An In_Pd center (next to 8 Pd and 4 Sc) in tetragonal LaScPd6 [#123] (1 out of 24) was studied in HSE06, where its density of states within about 0.4 eV of the Fermi energy equals 0.169 states/eV per atom.